Calculated properties

Q: What does GGA-PBEsol give for BaSrMo₂O₆ (P4/mmm, No. 123) (+2% equibiaxial strain in (110))?
A: The DOS within ~0.2 eV of EF is 0.366 states/eV per atom and the mean in-plane stress σ∥ (positive = tensile) is 6.507 GPa.

Q: What does r²SCAN give for Ti₃NiSi₄ (Pm, No. 6) (+1.5% [001] uniaxial strain)?
A: The DOS within ~0.2 eV of EF is 0.569 states/eV per atom.

Q: What does GGA-PBE give for WMoSi4 (C2/m) (-1.5% biaxial strain in the (001) plane)?
A: The DOS within ~0.2 eV of EF is 0.086 states/eV per atom.

Q: What does GGA-PBEsol give for face-centered cubic titanium (+0.8% [110] uniaxial strain)?
A: The DOS within ~0.2 eV of EF is 1.659 states/eV per atom, the mean Fermi speed is 3.535 10⁵ m/s, the total energy per atom referenced to zero strain is 0.186 meV/atom and the σ (uniaxial, tension positive) is 0.876 GPa.

Task: estimate the DFT-LDA result for TiMoN₂ (P-6m2, No. 187) (pressurized to 4 GPa).
Answer: DOS within ~0.2 eV of EF 0.558 states/eV per atom and mean Fermi speed 2.807 10⁵ m/s

Task: estimate the GGA-PBEsol result for Ru₂Pt (C2/m, No. 12) ([001], [010] shear strain component = +6.75%).
Answer: DOS within ~0.2 eV of EF 0.931 states/eV per atom, total energy per atom referenced to zero strain 28.65 meV/atom and tangential stress 9.775 GPa

Q: What does WC give for CsCl-type nitinol (pressurized to 7.5 GPa)?
A: The DOS within ~0.2 eV of EF is 1.298 states/eV per atom, the mean Fermi speed is 3.625 10⁵ m/s and the enthalpy relative to the P-6m2 phase is -271.8 meV/atom.

Task: estimate the rev-vdW-DF2 result for ordered ZnS₀.₂₅Se₀.₇₅ (Pmm2, No. 25) (pressurized to 6 GPa) (remark: doubtful: the average over energy may be far from the value at the Fermi level itself, and can even change the other way).
Answer: DOS within ~0.2 eV of EF 0.220 states/eV per atom

Q: What does r²SCAN give for VTaSe₄ (P-6m2, No. 187) (+0.8% equibiaxial strain in (0001))?
A: The DOS within ~0.2 eV of EF is 0.480 states/eV per atom, the spin polarization near the Fermi level is 17.13 % and the maximum local spin moment is 1.166 μ_B.

Q: What does GGA-PBEsol give for V₂NbN₃ (P-6, No. 174) (+2.25% (0001) biaxial strain, out-of-plane dimension fixed)?
A: The DOS within ~0.2 eV of EF is 0.278 states/eV per atom, the total energy per atom referenced to zero strain is 22.03 meV/atom and the mean in-plane stress σ∥ (positive = tensile) is 15.46 GPa.

Q: What does GGA-PBEsol give for MoN (P63/mmc) (+0.8% uniaxial strain along [11-20])?
A: The DOS within ~0.2 eV of EF is 0.384 states/eV per atom, the total energy per atom referenced to zero strain is 0.990 meV/atom and the σ (uniaxial, tension positive) is 4.217 GPa.

Task: estimate the GGA-PBE result for Fe₂Co₃Pt₃ (P-4m2, No. 115) (-0.8% equibiaxial strain in (001)).
Answer: DOS within ~0.2 eV of EF 0.809 states/eV per atom, spin polarization near the Fermi level -59.08 %, maximum local spin moment 3.042 μ_B, total energy per atom referenced to zero strain 1.805 meV/atom and mean in-plane stress σ∥ (positive = tensile) -2.279 GPa

Q: What does PBE+D3(BJ) give for Pt₃Se₄S₂ (R3, No. 146) (-1% equibiaxial strain in (0001)) (remark: doubtful)?
A: The DOS within ~0.2 eV of EF is 0.158 states/eV per atom.

Q: What does GGA-PBE give for CuGaSn₂O₆ (R3, No. 146) (remark: doubtful)?
A: The DOS within ~0.2 eV of EF is 0.191 states/eV per atom.

Task: estimate the GGA-PBEsol result for NaCd₄As₃ (R-3m, No. 166).
Answer: DOS within ~0.2 eV of EF 0.043 states/eV per atom

Task: estimate the BLYP result for corundum vanadium sesquioxide (pressurized to 2 GPa) (remark: doubtful).
Answer: DOS within ~0.2 eV of EF 0.259 states/eV per atom and spin polarization near the Fermi level 30.66 %